Task: estimate the r2SCAN+rVV10 result for the reaction PH2C(CH3)3(g) → PHC(CH3)3* + H* (dissociative adsorption) at the two atoms of one dimer (bare Ge and bare Ge) on 2×1 reconstruction of the clean Ge(001) surface (2.56 nm² cell).
Answer: R(P-Ge) in the transition-state geometry, new bond 2.34 Å, R(H-Ge) in the transition-state geometry, new bond 1.91 Å, R(P-H) in the transition-state geometry, bond broken 1.66 Å and lower bound on ν_imag at the transition state 779 cm-1

Q: What does r2SCAN+rVV10//rev-vdW-DF2 give for the AlHCl* → AlCl* + H* step on a η2-CuAl(001) slab with Al/Cu termination, Miller indices referred to axes b < c < a (remark: this method puts whole depositions too far uphill)?
A: The reaction energy at infinite separation of the adsorbed species is 0.33 eV.

Q: What does r2SCAN+rVV10 give for the ligand transfer F* + Zn(C2H5)2 → C2H5* + ZnF(C2H5), which hands C2H5 to a top La atom (originally bonded to 9 F) on LaF3(0001) facet (1.33 nm² cell)?
A: The Bader charge of the reacting La atom in the activated complex is 2.28 e, the Bader charge of the reacting F atom in the activated complex is -0.78 e, the Bader charge of the reacting Zn atom in the activated complex is 0.99 e and the Bader charge of the reacting C atom in the activated complex is -0.34 e.

Task: estimate the rev-vdW-DF2 result for an ordered monolayer of the sulfonic acid C4H10O3S (R-SO3H → RSO3* + H*, R = butyl, H* on a surface anion) on bare monoclinic ZrO2(001) (2.48 molecules per nm², 2 per cell) (remark: not checked against measurements; the surface may rebuild to a lower form; includes a rearrangement of the surface).
Answer: reaction energy per molecule relative to the uncoated surface and gas-phase molecules (negative = favorable) -3.00 eV and monolayer formation energy per unit area from the uncoated surface and the gas (negative if favourable) -7.5 eV/nm²

Task: estimate the rev-vdW-DF2//r2SCAN+rVV10 result for BF3 on fluorinated β-Ga2O3(010) (2.9 terminal F and 8.7 bridging F per nm²) (coverage 0.73 per nm², intact) (remark: not checked against measurements; the surface is metastable, as it has a lower form).
Answer: Ead (negative values indicate attraction to the surface) -0.86 eV

Task: estimate the rev-vdW-DF2 result for solid Hf2(C6H15NSi)2(NMe2)4 (C6H15NSi has SMILES CC[Si]([N-2])(CC)CC) (molecular crystal, space group P21/c, 2 formula units per primitive cell, hypothetical packing copied from the Ti analogue).
Answer: calculated density 1.681 g cm⁻³, lattice constant along the unique axis 12.835 Å and wavenumber of the lowest-lying optical phonon at the Brillouin zone center 24 cm-1

Q: What does vdW-DF2 give for NO adsorbed on the clean Cu(100) surface (coverage 0.99 per nm², intact) (remark: the same calculation in r2SCAN+rVV10 missed its lab check)?
A: The Ead (negative values indicate attraction to the surface) is -0.81 eV.

Task: estimate the PBEsol on r2SCAN+rVV10 geometries result for wurtzite Al0.75Y0.25N(0001) sandwiched between short-circuited Zr(0001) electrodes (8 cation planes thick, ordered alloy with zigzag chains of the rarer cation, hcp Zr strained to fit the film, single domain) (remark: not checked against measurements; an interface reacted; a band edge is near the Fermi level in r2SCAN+rVV10, so carriers may spill into the film).
Answer: electric field in the film perpendicular to the interfaces (positive in the polarisation direction) 6.2 MV/cm

Task: estimate the PBEsol on rescaled r2SCAN geometries result for a suspended 0.96 nm diameter [100]-oriented nanowire of AuAl2 intermetallic (space group Fm-3m, cubic) (24 atoms per repeat, as Al16Au8).
Answer: density of states at the Fermi level 0.333 states/(eV atom)

Task: estimate the r2SCAN+rVV10 on rescaled rev-vdW-DF2 geometries result for O/Rh(211) (stepped surface) (1.4 O atoms/nm², most stable site) (remark: the same calculation in rev-vdW-DF2 missed its lab check on pure metals; the slab may have a lower magnetic state).
Answer: adsorption energy of O relative to H2O(g) − H2(g) (negative = exothermic) -0.04 eV

Task: estimate the HSE06 on r2SCAN geometries result for a Zn atom (bonded to 5 O at 2.02 to 2.14 Å) in amorphous phase of In-Ga-Zn-O with 1:4:1 cation stoichiometry (defect-free, quenched sample 5) (remark: such values missed their lab check; a learned potential made the glass).
Answer: C_Q(⁶⁷Zn) 17.7 MHz

Q: What does DFT (r2SCAN) give for a Zn atom (neighbours O at 1.92, 1.98 and 2.01 Å; H at 1.75 Å; nearest metal Zn at 2.68 Å; 1.75 Å from the defect) at an O vacancy holding one H (charge -1; as H on metal; the missing O was bonded to 1 In and 3 Zn; nearest metals Zn at 2.0 Å, Zn at 2.2 Å, In at 2.2 Å, Zn at 2.4 Å and Zn at 3.2 Å) in amorphous phase of In-Ga-Zn-O with 2:1:3 cation stoichiometry (remark: such values missed their lab check; a learned potential made the glass; it may ionize in a larger cell; metals trap two of the electrons, and in HSE06 such forms are almost never as stable as charge +1)?
A: The C_Q(⁶⁷Zn) is -9.8 MHz and the asymmetry ηQ of the quadrupole coupling tensor is 0.77.

Q: What does ωB97M-V/SMD//B3LYP-D4 give for hydrolytic Si–O scission aided by NH3(aq) in the Si(OSiH3)(CH3)2-OSiH3 cluster representing a low-k SiCOH dielectric (3 further explicit waters, etchant at 1 mol/L, associative path) (remark: this method missed its lab check)?
A: The G_rel of the reactant complex (RC) at 25 °C, with the infinitely separated reactants set to zero is 33.7 kJ mol⁻¹, the Gibbs free energy of the first transition state (Si-O bond formation and H transfer) relative to the separated reactants at 25 °C is 78.1 kJ mol⁻¹, the relative Gibbs energy of the intermediate adduct (25 °C, separated reactants taken as zero) is 75.3 kJ mol⁻¹, the Gibbs free energy change ΔG on going from the separated reactants to the second TS (Si–O scission) at 25 °C is 87.5 kJ mol⁻¹ and the G_rel of the product complex (25 °C, reference: infinitely separated reactants) is 36.0 kJ mol⁻¹.

Task: estimate the HISS result for C incorporated on the Si sublattice complexed with Ti incorporated on the Si sublattice in β-Si3N4 (net spin 1 μB at charge -1 and 0 μB at charge -2, in a metastable form at charge -2) (remark: it has rearranged away from the named sites; a lower electronic state was found; such values missed their lab check).
Answer: reorganization energy in charge state -1, from the optimized geometry of charge state -2 2.34 eV and reorganization energy in charge state -2, from the optimized geometry of charge state -1 1.63 eV

Task: estimate the DFT (r2SCAN) result for the Rh(111)/Si-terminated 3C-SiC(111) coincidence interface containing Mo (substituting on the most compressed Rh site, one solute atom per 0.75 nm², matched at 4:3 surface cells, rotated by 30°, SiC strained by 0.7% and 0.7%) (remark: not checked against measurements; an idealized interface, with no sites tried inside the SiC).
Answer: segregation energy relative to a substitutional site in bulk Rh (negative = favorable segregation) -0.01 eV

Q: What does DFT (r2SCAN) give for a Ga atom (bonded to 4 O at 1.80 to 1.88 Å) in amorphous phase of In-Ga-Zn-O with 3:2:1 cation stoichiometry (defect-free, quenched sample 8) (remark: such values missed their lab check; a learned potential made the glass; the sign means little, as η is near 1)?
A: The C_Q(⁷¹Ga) is -15.5 MHz and the asymmetry ηQ of the quadrupole coupling tensor is 0.98.

Q: What does DFT (r2SCAN) give for crystalline AlP (F-43m) containing 6.25 Mg_Al impurities per hundred Al sites (1.5×10²¹ cm⁻³) (periodic array of neutral dopants, at the undoped r2SCAN lattice, no spin-orbit coupling) (remark: not checked against measurements)?
A: The hole–dopant scattering potential (rms matrix element × cell volume) for states 0.81 Å⁻¹ apart and 0.16 eV from the band edge is 68 eV Å³.

Task: estimate the PBE0-D3(BJ) on r2SCAN+rVV10 geometries result for the reaction B-O + HCl → B-Cl + H-O of one molecule with one B-O bond in borosilicate glass with four B to 15 Si (modelled as Si30B8O72) (at one 1.37 Å bond picked for a low product, with the attacked B bonded to 3 O, and the leaving O to 2 B at an angle of 130° to the bond) (remark: barely checked against measurements; the glass is a bond-switching model; probably about 0.2 eV too low, to judge by coupled cluster on molecules).
Answer: relative TS energy ΔETS (w.r.t. the gas-phase reactant and guest-free glass) 0.61 eV and energy barrier relative to the most stable pre-reaction complex at the bond 1.04 eV

Q: What does rev-vdW-DF2 give for Nb in place of one Co atom 4.0 Å below the ferromagnetic Co(0001) surface (remark: this method missed its lab check on pure metals)?
A: The substitution energy ΔE_sub (Nb source: solid Nb, Co sink: bulk ferromagnetic Co) is 0.19 eV.

Task: estimate the transition-state theory on RPBE//r2SCAN+rVV10 result for the ligand transfer Cl* + Al(CH3)3 → CH3* + AlCl(CH3)2, which hands CH3 to a top La atom (originally bonded to 8 Cl) on LaCl3(10-10) facet (1.96 nm² cell) (remark: r2SCAN+rVV10 missed its lab check on barriers; a lower path may exist).
Answer: log10 of the reaction rate per free site (s⁻¹) from the gas at 1 Torr and 150 °C -20.1, log10 of the reaction rate per free site (s⁻¹) from the gas at 1 Torr and 250 °C -16.5 and log10 of the reaction rate per free site (s⁻¹) from the gas at 1 Torr and 350 °C -14.0

Task: estimate the DFT (r2SCAN) result for antimony interstitial in amorphous La2O3 (charge +3, Fermi level at mid-gap, mean over cells' lowest sites) (remark: not checked against measurements; a learned potential made the glass; the glass settled further in some cells).
Answer: incorporation energy with respect to bulk Sb -0.47 eV and solution energy relative to a free Sb atom -3.01 eV

Task: estimate the rev-vdW-DF2 result for an ordered monolayer of the thiol C12H23F3S (R-SH → RS* + ½ H2, R = 12,12,12-trifluorododecyl) on clean nickel (111) surface (4.81 molecules per nm², 1 per cell).
Answer: n(gauche) for the tail bonds 0 per cell, average number of bonds between adsorbate and surface, Nb 3 per molecule and average S–Ni bond length (molecule–surface) 2.24 Å

Task: estimate the DFT (r2SCAN) result for Ta migration by the vacancy mechanism in HfC (space group Fm-3m) (on Hf's site, paired with a vacancy of Hf).
Answer: net Bader charge of the Ta atom in the transition state 1.89 e, m_Ta at the TS 0 Bohr magnetons, transition-state relaxation volume 6.8 Å³ and minimum Ta-C distance at the transition state 1.98 Å

Task: estimate the DFT (r2SCAN) result for Na on a lattice site in Au (space group Fm-3m, cubic).
Answer: net Bader charge of sodium 0.80 e, atomic magnetic moment of sodium 0 Bohr magnetons, V_rel 0.9 Å³ and closest Na-Au contact 2.92 Å